Calculated properties

compound & case & theory & Bader charge of P (mean over 4 atoms 2.5 Å from the defect's centre) [e] & Bader charge of Ga (mean over 12 atoms 3.9 Å from the defect's centre) [e] & Bader charge of P (one atom 4.5 Å from the defect's centre) [e] \\
\hline
GaP & Hf-on-Ga substitution, net charge +1 e & DFT-r2SCAN & -1.02 & 0.80 & -0.80 \\